Relaxed structures from a DFT study of In on Al's site near the interface of amorphous Al2O3 on amorphous InGaZnO4

They can include metastable forms and reference structures, such as a clean host or a free molecule. Learned potentials proposed many of the starting structures, and made any amorphous part.

A periodic cell (Al51Ga20In21O158Zn20), relaxed in r2SCAN:
270
Lattice="11 0 0 0 11 0 0 0 25.6374" pbc="T T T"
O 7.79 9.731 0.155
O 0.344 9.938 0.24
Ga 8.295 3.769 0.298
In 2.531 3.895 0.478
Zn 6.969 0.366 0.681
Zn 3.582 0.522 0.668
O 5.643 7.075 0.913
O 8.933 5.343 1.108
In 3.518 7.426 1.133
In 9.498 9.143 1.092
O 5.839 3.221 1.206
Ga 5.632 5.201 1.179
In 10.927 6.146 1.174
O 1.374 7.726 1.171
O 3.768 5.3 1.381
O 3.08 2.177 1.641
O 9.04 2.669 1.614
Zn 10.941 2.901 1.646
O 3.378 9.793 1.576
O 0.387 0.987 1.744
Zn 1.508 9.653 1.861
O 0.875 4.473 2.201
O 5.84 0.289 2.333
O 9.65 7.548 2.541
Ga 5.795 2.107 2.612
O 8.842 10.582 2.557
O 6.376 5.467 2.957
Zn 8.435 5.796 2.986
Ga 10.409 0.311 3.139
O 4.232 7.669 3.145
Ga 2.83 2.009 3.436
Zn 8.838 2.862 3.525
O 0.433 9.722 3.511
In 4.277 9.85 3.484
O 1.048 6.705 3.746
O 7.155 2.069 3.861
O 4.579 2.655 3.919
Ga 1.318 4.856 3.987
Ga 10.739 7.979 3.985
O 2.897 0.329 4.122
Zn 4.956 4.662 4.069
In 7.391 10.898 4.153
O 9.337 4.532 4.282
In 6.011 7.282 4.29
O 1.621 2.988 4.367
Zn 2.847 7.108 4.367
O 6.048 9.347 4.405
O 10.11 1.469 4.531
O 3.176 5.171 4.619
O 7.915 6.874 5.014
Zn 1.619 10.187 5.066
O 2.969 8.837 5.183
Ga 5.683 2.378 5.542
O 8.756 10.062 5.54
O 6.148 4.181 5.6
Zn 0.098 2.941 5.674
O 10.645 8.118 5.787
O 6.529 0.83 5.945
O 0.816 4.883 5.915
In 8.26 4.971 5.988
O 5.049 6.804 6.14
In 2.757 4.026 6.417
In 9.769 0.535 6.545
O 4.103 2.303 6.614
In 8.653 8.223 6.613
Zn 0.271 6.521 6.745
O 0.827 10.736 6.752
In 3.891 8.278 6.978
Zn 2.709 0.905 7.145
O 9.693 2.622 7.055
O 1.461 2.504 7.195
Zn 5.632 5.367 7.39
O 9.39 6.29 7.403
O 4.13 10.38 7.358
O 1.733 7.655 7.624
In 6.335 10.805 7.703
O 7.421 4.43 7.829
O 7.007 8.79 7.809
Ga 0.798 9.266 7.903
O 3.974 4.495 8.056
O 8.407 0.404 8.185
In 8.066 2.552 8.54
O 6.053 1.871 8.647
Ga 4.383 2.698 8.57
O 10.097 9.028 8.619
In 0.225 3.043 8.817
Zn 8.532 5.512 9.048
O 3.305 1.156 9.145
O 4.181 8.305 9.088
O 5.91 6.098 9.273
Ga 3.853 10.197 9.267
O 1.928 9.742 9.361
O 10.92 1.099 9.527
Zn 2.23 7.576 9.59
O 9.43 3.809 9.669
In 6.3 8.128 9.673
O 5.68 10.383 9.846
O 1.685 3.884 10.014
In 9.327 10.938 10.043
Zn 1.614 0.502 10.115
Ga 9.974 7.897 10.138
O 8.303 7.066 10.238
Ga 4.674 5.268 10.332
O 4.532 3.4 10.396
O 0.466 6.906 10.383
Zn 6.08 1.279 10.56
O 8.033 1.526 10.605
O 3.183 6.386 10.771
Ga 2.872 2.989 11.198
O 9.748 9.36 11.31
In 1.202 5.314 11.603
O 2.166 1.382 11.694
In 9.183 2.855 11.735
O 3.401 9.358 11.798
O 5.428 5.914 12.01
Zn 7.52 6.28 11.976
Ga 4.226 7.496 11.961
O 5.907 8.464 11.963
O 5.202 1.216 12.243
O 10.959 3.666 12.267
O 8.12 4.541 12.4
Zn 5.027 10.315 12.366
O 2.833 4.215 12.544
O 10.108 1.044 12.734
Ga 0.926 1.259 13.027
Ga 9.807 8.939 13.114
O 8.318 7.743 13.226
Ga 2.304 9.123 13.298
Zn 4.355 4.88 13.423
O 0.56 8.28 13.402
O 3.263 7.364 13.496
O 0.597 5.614 13.643
Ga 5.936 2.032 13.676
O 7.791 2.182 13.752
Ga 6.707 8.437 13.766
O 1.54 10.749 13.89
O 5.878 3.835 14.018
Al 0.071 3.994 14.056
Al 7.754 4.06 14.056
O 6.273 10.193 14.051
O 0.978 2.497 14.337
Al 0.668 6.994 14.639
O 9.508 9.936 14.609
In 9.321 1.068 14.772
O 9.445 3.8 14.837
O 7.48 5.584 15.033
O 3.148 9.251 15.084
O 5.752 7.613 15.216
O 4.141 5.708 15.328
Al 3.665 7.523 15.31
O 5.331 1.451 15.366
O 10.232 7.248 15.612
Al 1.972 10.45 15.623
O 1.995 6.793 15.737
Al 6.201 10.933 15.655
O 3.088 3.412 15.811
Al 5.84 5.703 15.817
Al 8.667 6.499 16.03
Al 1.428 2.527 16.072
O 0.684 4.272 16.075
Al 2.471 5.062 16.067
Al 9.856 8.983 16.085
O 7.841 0.32 16.208
O 2.27 1.005 16.295
Al 4.615 2.772 16.39
O 8.204 8.247 16.355
O 0.506 9.67 16.357
O 10.547 1.874 16.477
Al 9.834 3.58 16.656
O 5.759 4.113 16.765
O 5.554 9.758 16.786
Al 6.531 8.224 16.926
O 8.087 2.82 17.231
O 8.946 5.156 17.183
O 3.983 7.677 17.282
O 6.658 6.397 17.366
Al 7.294 4.338 17.609
O 2.761 10.178 17.698
Al 7.912 1.161 17.76
O 2.544 5.22 17.84
Al 4.217 9.32 17.844
O 4.316 1.953 17.91
O 1.56 2.59 18.046
Al 2.659 1.067 18.127
Al 1.02 9.594 18.065
Al 2.758 6.885 18.32
O 10.337 3.523 18.484
O 10.199 9.102 18.518
O 6.499 0.546 18.632
Al 10.898 1.793 18.61
Al 1.172 4.314 18.616
O 1.399 7.96 18.555
O 9.333 0.818 18.744
O 6.758 8.513 18.709
O 0.883 0.211 18.814
O 0.139 5.759 18.872
Al 7.223 6.802 19.14
Al 9.476 5.06 19.191
O 7.486 4.755 19.32
O 8.963 6.849 19.317
Al 10.716 7.449 19.255
Al 5.136 1.532 19.451
O 4.57 9.362 19.633
Al 9.493 10.303 19.635
Al 6.398 9.985 19.785
O 3.357 0.916 19.867
O 3.494 6.745 19.927
O 1.898 4.256 20.328
O 0.456 1.922 20.421
O 6 2.825 20.435
O 5.98 6.408 20.357
O 8.01 10.183 20.5
Al 0.978 0.206 20.701
Al 4.865 7.783 20.743
Al 6.19 4.638 20.768
O 2.085 9.773 20.84
O 5.593 0.375 20.864
O 9.793 4.722 20.92
Al 3.766 10.509 20.927
Al 2.981 5.483 21.041
O 0.134 7.483 20.983
O 10.459 10.362 21.068
Al 1.311 3.001 21.449
O 6.214 8.8 21.466
O 4.415 4.619 21.668
Al 6.629 1.68 21.79
Al 0.11 5.769 21.768
Al 1.678 8.18 21.761
O 3.613 8.227 22.003
O 1.855 6.277 22.136
Al 7.611 9.636 22.133
O 8.298 2.346 22.228
O 7.217 4.825 22.278
Al 8.917 4.183 22.37
O 1.001 0.484 22.516
O 2.702 2.48 22.473
O 0.445 3.947 22.619
O 3.859 0.005 22.708
Al 4.152 3.372 22.903
Al 10.621 10.254 22.866
O 7.022 0.139 22.995
O 9.08 9.08 22.982
O 5.607 2.373 23.106
O 9.927 5.918 23.095
Al 2.462 0.888 23.289
O 0.776 8.858 23.273
Al 4.127 7.981 23.647
Al 6.619 5.713 23.694
O 5.154 6.596 23.723
Al 9.4 7.453 23.719
Al 5.344 10.973 23.703
Al 8.711 1.72 23.859
O 7.763 6.982 24.106
O 10.026 0.552 24.184
O 9.316 3.56 24.194
O 5.202 9.298 24.216
Al 0.093 3.987 24.312
O 4.064 3.516 24.664
O 2.814 7.988 24.79
O 2.166 0.589 24.956
Al 5.725 2.707 25.02
Al 1.059 8.396 25.027
O 6.655 4.553 25.079
O 5.203 0.894 25.231
O 7.513 1.996 25.162
O 0.996 5.175 25.225
O 10.3 7.686 25.239
In 6.593 8.21 25.236
O 0.585 2.62 25.35
Al 0.462 0.774 25.505

A periodic cell (Al51Ga20In21O158Zn20), relaxed in r2SCAN:
270
Lattice="11 0 0 0 11 0 0 0 25.6374" pbc="T T T"
Ga 8.319 3.914 0.133
O 7.909 10.242 0.201
O 0.35 10.059 0.258
In 2.7 4.043 0.414
In 5.918 9.743 0.518
Zn 3.44 0.635 0.652
O 5.706 7.695 0.806
Ga 5.868 5.822 1.012
In 9.469 9.166 1.018
Zn 8.233 0.938 1.056
O 5.996 3.063 1.122
In 0.085 6.228 1.148
In 3.55 7.559 1.086
O 9.251 5.205 1.192
O 4.037 5.488 1.229
O 1.431 7.85 1.153
O 8.955 2.647 1.507
Zn 10.902 3.106 1.491
O 3.454 9.865 1.545
O 3.111 2.295 1.598
O 0.331 1.159 1.707
Zn 1.545 9.767 1.815
O 1.03 4.515 2.147
O 5.787 0.038 2.309
Ga 5.846 1.903 2.461
O 9.68 7.609 2.535
O 8.942 10.654 2.614
O 6.509 5.695 2.811
Zn 8.565 5.844 2.941
O 4.325 7.735 3.142
Ga 10.539 0.395 3.175
Ga 2.895 2.049 3.392
Zn 8.847 2.854 3.511
O 0.504 9.776 3.489
In 4.316 9.873 3.561
O 7.25 1.863 3.665
O 1.137 6.747 3.669
O 4.699 2.583 3.802
Zn 5.093 4.628 3.787
Ga 1.421 4.885 3.92
Ga 10.816 8.01 3.945
O 2.892 0.352 4.057
O 9.358 4.511 4.24
Zn 2.943 7.109 4.333
In 6.083 7.32 4.34
In 7.522 10.854 4.304
O 1.719 3.014 4.362
O 3.31 5.158 4.472
O 10.156 1.508 4.574
O 6.091 9.388 4.567
O 7.977 6.914 5.065
Zn 1.656 10.19 5.054
O 3.014 8.846 5.18
O 6.247 4.165 5.386
Ga 5.712 2.389 5.481
Zn 0.12 2.969 5.626
O 10.729 8.11 5.745
O 8.876 10.105 5.701
O 0.895 4.912 5.82
In 8.281 4.977 5.947
O 6.685 0.95 6.007
O 5.072 6.787 6.143
In 2.824 4.009 6.283
O 4.131 2.28 6.526
Zn 0.335 6.51 6.706
In 8.761 8.223 6.687
In 9.874 0.556 6.772
O 0.93 10.732 6.76
In 3.948 8.285 6.977
Zn 2.718 0.912 7.103
O 1.485 2.546 7.148
O 9.706 2.668 7.071
O 4.209 10.385 7.345
Zn 5.639 5.399 7.413
O 9.463 6.224 7.373
O 1.818 7.618 7.601
In 6.404 10.822 7.728
O 7.388 4.448 7.775
O 7.034 8.788 7.826
Ga 0.865 9.218 7.862
O 3.983 4.473 7.97
O 8.429 0.415 8.353
In 8.032 2.573 8.527
Ga 4.359 2.704 8.522
O 10.154 8.886 8.47
O 6.02 1.886 8.635
In 0.229 3.08 8.759
Zn 8.533 5.522 9.004
O 3.29 1.168 9.086
O 4.202 8.299 9.092
Ga 3.869 10.198 9.238
O 10.916 1.054 9.291
O 5.905 6.082 9.31
O 1.955 9.732 9.34
Zn 2.249 7.545 9.582
O 9.436 3.842 9.65
In 6.309 8.132 9.68
O 5.654 10.404 9.892
Zn 1.592 0.527 10.01
O 1.648 3.884 10.026
Ga 9.979 7.903 10.06
O 8.307 7.056 10.215
In 9.362 0.179 10.356
O 4.483 3.39 10.38
Ga 4.685 5.251 10.38
O 0.467 6.903 10.375
Zn 5.993 1.347 10.561
O 7.917 1.71 10.625
O 3.175 6.349 10.781
Ga 2.83 2.977 11.202
O 9.712 9.336 11.24
O 2.122 1.35 11.641
In 1.16 5.297 11.612
In 9.148 2.987 11.696
O 3.375 9.308 11.819
Zn 7.5 6.324 11.98
Ga 4.197 7.468 11.981
O 5.886 8.425 11.977
O 5.403 5.88 12.055
O 5.146 1.19 12.259
O 10.986 3.554 12.3
Zn 5.014 10.285 12.314
O 10.066 0.942 12.355
O 8.109 4.6 12.449
O 2.769 4.163 12.591
Ga 0.833 1.178 12.925
Ga 9.77 8.938 13.045
O 8.276 7.769 13.233
Ga 2.258 9.085 13.297
Zn 4.314 4.837 13.45
O 0.504 8.248 13.37
O 3.217 7.307 13.501
O 0.424 5.572 13.592
Ga 5.914 1.959 13.698
O 7.78 2.133 13.723
Ga 6.648 8.415 13.805
O 1.458 10.703 13.868
O 5.843 3.768 14.006
Al 0 3.926 14.095
Al 7.686 4.038 14.066
O 6.223 10.173 14.08
O 0.622 2.236 14.393
O 9.489 10.005 14.52
Al 0.582 6.945 14.588
In 9.302 1.128 14.82
O 9.351 3.712 14.865
O 7.396 5.574 15.015
O 3.03 9.187 15.098
O 5.685 7.579 15.245
Al 3.574 7.464 15.323
O 5.306 1.417 15.399
O 4.075 5.648 15.361
O 10.144 7.242 15.543
Al 1.854 10.385 15.635
O 1.903 6.712 15.681
Al 6.167 10.895 15.696
O 3.009 3.338 15.81
Al 5.777 5.677 15.848
O 0.622 4.201 15.928
Al 8.595 6.482 16.007
Al 9.768 8.982 15.964
Al 1.331 2.451 16.098
Al 2.369 4.995 16.066
O 7.816 0.295 16.242
O 2.182 0.934 16.307
O 8.14 8.253 16.322
Al 4.552 2.72 16.425
O 0.374 9.638 16.405
O 10.464 1.869 16.621
Al 9.748 3.576 16.706
O 5.709 4.072 16.79
O 5.493 9.714 16.812
Al 6.488 8.198 16.964
O 8.892 5.138 17.125
O 8.041 2.784 17.299
O 3.881 7.62 17.278
O 6.628 6.358 17.381
Al 7.262 4.318 17.634
O 2.655 10.078 17.712
Al 7.86 1.113 17.822
O 2.316 5.201 17.839
O 4.246 1.862 17.929
Al 4.143 9.266 17.856
O 1.503 2.57 18.033
Al 2.568 0.988 18.148
Al 0.905 9.528 18.136
Al 2.687 6.829 18.352
O 10.308 3.593 18.538
Al 10.822 1.778 18.611
O 1.262 7.825 18.553
O 6.471 0.461 18.702
O 6.744 8.448 18.737
O 10.179 9.088 18.721
O 0.84 0.219 18.788
Al 1.175 4.213 18.829
O 9.254 0.797 18.85
Al 7.212 6.748 19.162
O 8.973 6.744 19.291
O 7.471 4.697 19.357
Al 10.659 7.434 19.431
Al 5.06 1.412 19.477
Al 9.418 4.967 19.462
O 0.197 5.619 19.586
O 4.519 9.277 19.625
Al 9.402 10.277 19.775
O 3.307 0.778 19.895
O 3.528 6.651 19.896
Al 6.38 9.854 19.929
O 2.148 4.045 20.332
O 0.46 1.987 20.386
O 5.951 2.752 20.43
O 5.991 6.351 20.394
Al 0.96 0.249 20.662
O 7.991 9.905 20.667
Al 6.13 4.588 20.825
Al 4.816 7.699 20.759
O 1.936 9.708 20.77
O 5.578 0.278 20.92
Al 3.009 5.408 21.046
Al 3.644 10.296 20.962
O 10.419 10.537 21.117
O 9.502 4.734 21.213
O 10.954 7.612 21.159
Al 1.387 2.934 21.509
O 6.094 8.732 21.489
Al 6.596 1.574 21.687
O 4.441 4.556 21.68
Al 0.088 5.762 21.716
Al 1.611 8.183 21.803
O 1.859 6.331 21.97
O 3.581 8.33 21.98
O 8.221 2.172 22.225
O 7.021 4.686 22.428
Al 7.597 9.171 22.367
O 1.032 0.597 22.465
O 2.778 2.481 22.545
Al 8.637 3.913 22.476
O 0.569 4.046 22.53
O 3.767 10.907 22.694
Al 4.263 3.311 22.916
Al 10.674 10.347 22.869
O 7.121 10.997 23.039
O 5.534 2.037 23.081
O 9.258 9.243 23.088
Al 2.48 0.9 23.287
O 10.414 6.098 23.345
O 7.776 7.369 23.327
O 0.862 8.989 23.303
Al 5.334 0.023 23.539
Al 6.66 6.029 23.624
O 5.043 6.563 23.605
Al 9.527 7.558 23.649
Al 4.237 8.079 23.641
Al 8.385 1.144 23.721
O 9.28 3.93 24.141
O 10.016 0.606 24.173
Al 0.064 4.383 24.177
O 5.353 9.36 24.167
O 4.265 3.475 24.67
O 2.882 8.158 24.774
O 2.094 0.727 24.945
O 7.533 2.098 24.971
Al 1.106 8.531 25.022
Al 5.716 2.434 25.104
O 5.128 0.717 25.233
O 6.907 5.157 25.248
O 1.221 5.3 25.213
O 0.463 2.823 25.252
O 10.286 7.774 25.288
Al 0.393 0.97 25.445

A periodic cell (Al51Ga20In21O158Zn20), relaxed in r2SCAN:
270
Lattice="11 0 0 0 11 0 0 0 25.6374" pbc="T T T"
Ga 8.535 3.348 0.243
O 7.869 9.821 0.23
O 0.314 10.094 0.281
In 2.624 3.749 0.413
Zn 3.398 0.508 0.519
O 5.678 7 0.562
In 3.615 7.378 1.022
O 1.448 7.841 0.99
Ga 5.691 5.173 1.096
In 0.095 6.171 1.079
O 9.271 4.828 1.223
In 9.556 9.086 1.164
Zn 7.593 0.462 1.257
O 5.785 3.175 1.258
O 3.817 5.259 1.332
O 3.366 9.846 1.588
O 3.112 2.114 1.673
Zn 10.73 3.106 1.748
O 0.192 1.196 1.784
O 8.542 2.2 1.755
Zn 1.515 9.678 1.883
O 0.953 4.497 2.181
O 5.931 0.217 2.438
Ga 5.742 2.03 2.627
O 9.693 7.401 2.564
O 8.833 10.491 2.697
O 6.47 5.525 2.863
Zn 8.521 5.655 2.886
O 4.392 7.69 3.028
Ga 10.398 0.339 3.195
In 4.346 9.878 3.442
Ga 2.833 1.992 3.459
O 0.413 9.721 3.485
Zn 8.744 2.75 3.616
O 1.183 6.747 3.621
O 4.564 2.665 3.935
Ga 1.413 4.884 3.943
O 7.033 2.041 4.002
Zn 5.04 4.65 3.977
Ga 10.795 7.907 3.97
O 2.917 0.32 4.166
O 9.322 4.429 4.274
Zn 2.994 7.109 4.264
In 6.104 7.299 4.305
O 1.634 3.001 4.363
In 7.4 10.883 4.381
O 10.074 1.44 4.621
O 3.257 5.175 4.562
O 6.024 9.359 4.565
Zn 1.641 10.12 5.042
O 7.97 6.904 5.094
O 3.032 8.81 5.127
Ga 5.748 2.39 5.543
Zn 0.094 2.951 5.645
O 6.175 4.221 5.572
O 8.813 10.079 5.715
O 0.862 4.91 5.845
O 10.723 8.087 5.755
In 8.285 4.986 5.981
O 6.665 0.914 6.145
O 5.085 6.795 6.117
In 2.798 4.018 6.351
O 4.142 2.301 6.591
In 8.753 8.21 6.701
In 9.842 0.516 6.759
Zn 0.346 6.512 6.75
O 0.912 10.715 6.754
In 3.971 8.3 6.936
Zn 2.749 0.893 7.08
O 9.731 2.624 7.106
O 1.491 2.525 7.167
Zn 5.648 5.357 7.363
O 9.47 6.235 7.401
O 4.199 10.378 7.365
O 1.823 7.633 7.604
O 7.441 4.43 7.82
In 6.417 10.807 7.833
O 7.048 8.785 7.858
Ga 0.869 9.228 7.884
O 3.979 4.494 8.037
O 8.464 0.402 8.416
Ga 4.372 2.696 8.536
O 10.161 8.9 8.501
In 8.066 2.561 8.553
O 6.046 1.9 8.686
In 0.249 3.075 8.781
Zn 8.55 5.529 9.03
O 3.308 1.159 9.096
O 4.223 8.293 9.076
O 5.938 6.072 9.269
Ga 3.87 10.184 9.255
O 10.931 1.098 9.437
O 1.959 9.73 9.363
Zn 2.272 7.553 9.569
O 9.463 3.85 9.67
In 6.319 8.103 9.678
O 5.649 10.411 9.944
Zn 1.632 0.53 10.022
O 1.665 3.93 10.023
Ga 9.995 7.937 10.099
O 8.331 7.074 10.235
Ga 4.684 5.257 10.306
In 9.366 0.182 10.414
O 4.512 3.393 10.397
O 0.49 6.946 10.407
Zn 5.997 1.414 10.585
O 7.945 1.716 10.686
O 3.197 6.363 10.768
Ga 2.845 3.025 11.191
O 9.753 9.361 11.311
O 2.157 1.399 11.633
In 1.197 5.35 11.623
In 9.18 3.035 11.7
O 3.44 9.312 11.782
O 5.427 5.885 12.006
Zn 7.513 6.345 11.968
Ga 4.243 7.468 11.961
O 5.949 8.415 11.973
Zn 5.093 10.298 12.249
O 5.174 1.216 12.276
O 0.001 3.639 12.302
O 10.084 0.998 12.511
O 8.137 4.638 12.462
O 2.794 4.201 12.587
Ga 0.895 1.256 12.926
Ga 9.828 8.936 13.122
O 8.344 7.753 13.266
Ga 2.32 9.103 13.256
Zn 4.353 4.864 13.412
O 0.574 8.278 13.411
O 3.26 7.331 13.489
O 0.531 5.629 13.648
Ga 5.963 2.019 13.675
O 7.821 2.198 13.747
Ga 6.723 8.443 13.783
O 1.549 10.753 13.794
O 5.883 3.826 14.029
O 6.307 10.2 14.035
Al 0.07 3.992 14.094
Al 7.752 4.073 14.081
O 0.793 2.364 14.358
O 9.551 9.977 14.609
In 9.356 1.098 14.738
Al 0.662 7.002 14.654
O 9.432 3.794 14.865
O 7.481 5.584 15.062
O 3.134 9.243 15.055
O 5.74 7.599 15.209
O 4.13 5.692 15.336
Al 3.651 7.511 15.299
O 5.351 1.446 15.358
Al 1.961 10.47 15.521
Al 6.224 10.93 15.642
O 1.992 6.772 15.745
O 10.248 7.283 15.654
O 3.065 3.39 15.772
Al 5.829 5.701 15.812
O 0.688 4.254 16.008
Al 8.679 6.523 16.02
Al 1.4 2.506 16.066
Al 2.466 5.043 16.078
Al 9.86 9.025 16.133
O 7.865 0.345 16.184
O 2.251 0.99 16.269
Al 4.615 2.777 16.344
O 8.185 8.265 16.314
O 0.543 9.693 16.302
O 10.534 1.883 16.544
Al 9.818 3.585 16.678
O 5.75 4.113 16.762
O 5.556 9.75 16.759
Al 6.522 8.212 16.901
O 8.088 2.856 17.247
O 8.976 5.185 17.188
O 3.978 7.667 17.284
O 6.655 6.384 17.366
Al 7.288 4.382 17.597
Al 7.919 1.181 17.734
O 2.799 10.197 17.709
Al 4.234 9.312 17.837
O 4.304 1.952 17.852
O 2.524 5.198 17.869
O 1.563 2.59 18.039
Al 1.07 9.621 17.998
Al 2.664 1.064 18.098
Al 2.755 6.877 18.329
O 10.177 9.132 18.374
O 10.351 3.553 18.517
O 1.397 7.977 18.494
O 6.502 0.539 18.579
Al 10.897 1.788 18.593
O 9.318 0.84 18.749
Al 1.179 4.284 18.707
O 6.741 8.504 18.676
O 0.879 0.2 18.793
O 0.179 5.782 18.942
Al 7.215 6.812 19.141
Al 9.481 5.114 19.163
Al 10.721 7.5 19.163
O 7.515 4.799 19.308
O 8.972 6.9 19.261
Al 5.134 1.524 19.367
O 4.573 9.359 19.63
Al 9.51 10.301 19.581
O 3.391 0.928 19.827
Al 6.402 9.963 19.752
O 3.472 6.742 19.959
O 6.002 2.846 20.311
O 0.439 1.885 20.405
O 1.849 4.168 20.428
O 5.969 6.414 20.371
O 8.029 10.117 20.442
Al 0.979 0.184 20.696
O 5.647 0.374 20.811
Al 6.201 4.651 20.759
Al 4.837 7.79 20.795
O 2.103 9.766 20.808
O 9.798 4.864 20.932
O 0.111 7.645 20.895
Al 3.768 10.535 20.886
Al 2.972 5.42 21.04
O 10.458 10.338 21.027
O 6.221 8.782 21.43
Al 6.637 1.708 21.596
Al 1.216 2.896 21.57
Al 0.045 6.006 21.634
O 4.429 4.592 21.684
Al 1.706 8.171 21.729
O 1.8 6.275 22.011
O 8.347 2.138 22.119
O 3.622 8.284 22.076
Al 7.645 9.54 22.069
Al 9.09 3.792 22.165
O 7.315 4.61 22.152
O 1.019 0.413 22.514
O 2.657 2.43 22.525
O 10.96 3.472 22.664
O 3.895 10.97 22.665
Al 10.643 10.197 22.829
Al 4.16 3.267 22.864
O 9.099 9.027 22.947
O 7.157 0.077 22.968
O 5.576 2.148 22.963
O 10.373 6.081 23.242
O 0.747 8.772 23.282
Al 2.38 0.786 23.514
Al 5.426 0.253 23.654
Al 8.422 1.173 23.674
Al 3.755 9.076 23.681
Al 7.483 5.23 23.796
Al 9.505 7.483 23.784
O 7.764 6.948 23.923
O 8.94 4.208 24.012
O 9.943 0.408 24.086
O 5.392 9.493 24.134
Al 10.769 4.221 24.246
O 2.595 10.216 24.535
O 4.178 3.572 24.587
O 3.041 7.808 24.681
O 1.775 1.563 25.024
O 7.52 1.972 24.974
Al 1.473 8.801 24.976
Al 5.729 2.711 25.127
O 6.633 4.495 25.133
In 6.714 8.32 25.138
O 5.03 1.023 25.187
O 1.059 4.91 25.197
O 10.393 2.738 25.405
O 10.019 7.595 25.446
Al 0.139 0.997 25.529
